Simulation summary

Compound & Space group & Case & Theory & Remark & Result & observed \\
\hline
AuGa3 & Amm2 & - & r²SCAN & - & electronic density of states near the Fermi level (within about 0.2 eV) 0.324 states/eV per atom & - \\
tetragonal Pb2Ta2Ca & No. 129 & - & GGA-PBEsol & - & electronic density of states near the Fermi level (within about 0.2 eV) 1.397 states/eV per atom & - \\
tetragonal Ni2YB2C & No. 139 & (001) plane strained biaxially by -2% & r²SCAN & - & electronic density of states near the Fermi level (within about 0.2 eV) 0.483 states/eV per atom & - \\
orthorhombic WVN2 & No. 44 & - & GGA-PBEsol & - & electronic density of states near the Fermi level (within about 0.2 eV) 0.518 states/eV per atom; Fermi velocity averaged over the Fermi surface 3.926 10⁵ m/s & - \\
AlSb & P63/mmc & - & GGA-PBEsol & - & electronic density of states near the Fermi level (within about 0.2 eV) 0.370 states/eV per atom; Fermi velocity averaged over the Fermi surface 8.192 10⁵ m/s; energy relative to wurtzite 126.4 meV per atom & - \\
1T-TiSe2 & - & - & GGA-PBEsol & - & electronic density of states near the Fermi level (within about 0.2 eV) 0.313 states/eV per atom; Fermi velocity averaged over the Fermi surface 3.948 10⁵ m/s & - \\
tetragonal CdMg2SbCl3 & No. 123 & with the lattice vectors of Mg2CdAsCl3 & GGA-PBE & - & electronic density of states near the Fermi level (within about 0.2 eV) 0.017 states/eV per atom; isotropic shear modulus μ (Hill approximation) 29.63 GPa; Hill-averaged Young's modulus 77.45 GPa; C11 123.2 GPa; C12 27.97 GPa; C13 38.10 GPa & - \\
cubic AlTiBi2O6 & No. 225 & at p = 9 GPa & GGA-PBEsol & doubtful & electronic density of states near the Fermi level (within about 0.2 eV) 0.318 states/eV per atom & - \\
cubic GaAgPtIn & No. 216 & - & rev-vdW-DF2 & doubtful & electronic density of states near the Fermi level (within about 0.2 eV) 0.243 states/eV per atom & - \\
monoclinic MoTiS2Se2 & No. 6 & - & optB88-vdW & - & electronic density of states near the Fermi level (within about 0.2 eV) 0.608 states/eV per atom & - \\
cubic ReMgSr2O6 & No. 225 & +6.75% shear, axes [001] and [110] & r²SCAN & - & electronic density of states near the Fermi level (within about 0.2 eV) 0.252 states/eV per atom; electron spin polarization in an energy window around EF 99.21 %; maximum atom-resolved spin moment 0.462 Bohr magnetons & - \\
tetragonal Cu2Ni & No. 139 & with the lattice vectors of PtCu2 & GGA-PBE & doubtful & electronic density of states near the Fermi level (within about 0.2 eV) 0.640 states/eV per atom & - \\
trigonal Nb2C & No. 164 & (0001) plane strained biaxially by +1% & GGA-PBEsol & - & electronic density of states near the Fermi level (within about 0.2 eV) 0.507 states/eV per atom; strain-induced change in total energy 4.139 meV per atom; mean in-plane stress (negative in compression) 4.744 GPa & - \\
NaSbO3 & Pm-3m & - & LDA & doubtful & electronic density of states near the Fermi level (within about 0.2 eV) 0.032 states/eV per atom & - \\
B2 InPd & - & - & GGA-PBEsol & - & electronic density of states near the Fermi level (within about 0.2 eV) 0.348 states/eV per atom; Fermi velocity averaged over the Fermi surface 10.01 10⁵ m/s; melting temperature 1283 K & melting point = 1285 °C (CsCl type) \\
orthorhombic In5Ag3 & No. 38 & - & GGA-PBE & doubtful & electronic density of states near the Fermi level (within about 0.2 eV) 0.295 states/eV per atom & - \\
rhombohedral GeSb2S4 & No. 166 & - & rVV10 & - & electronic density of states near the Fermi level (within about 0.2 eV) 0.451 states/eV per atom; energy relative to the R3m phase 225.6 meV per atom & - \\
monoclinic Ti3VSi2Ge2 & No. 6 & (010) plane strained biaxially by +2.4% & GGA-PBE & - & electronic density of states near the Fermi level (within about 0.2 eV) 0.555 states/eV per atom & - \\
hexagonal Ti3SeS2 & No. 187 & - & rSCAN & doubtful & electronic density of states near the Fermi level (within about 0.2 eV) 0.188 states/eV per atom & - \\
rock-salt CdTe & - & with the lattice vectors of HgTe & PBE+SOC & - & electronic density of states near the Fermi level (within about 0.2 eV) 0.432 states/eV per atom; Fermi velocity averaged over the Fermi surface 4.847 10⁵ m/s & - \\
tetragonal TiNbBa2O6 & No. 123 & +3.6% shear, axes [100] and [001] & GGA-PBEsol & - & electronic density of states near the Fermi level (within about 0.2 eV) 0.199 states/eV per atom; strain-induced change in total energy 5.570 meV per atom; shear stress τ 3.780 GPa & - \\
tetragonal BiCr2 & No. 139 & - & optB88-vdW & doubtful & electronic density of states near the Fermi level (within about 0.2 eV) 1.155 states/eV per atom; Fermi velocity averaged over the Fermi surface 3.137 10⁵ m/s & - \\
ScAsSe2Te2 & P-6m2 & on the lattice of ScPSe2Te2 & rev-vdW-DF2 & - & electronic density of states near the Fermi level (within about 0.2 eV) 0.725 states/eV per atom & - \\
rock-salt VC & Fm-3m & - & GGA-PBEsol & - & electronic density of states near the Fermi level (within about 0.2 eV) 0.551 states/eV per atom; Fermi velocity averaged over the Fermi surface 4.759 10⁵ m/s & - \\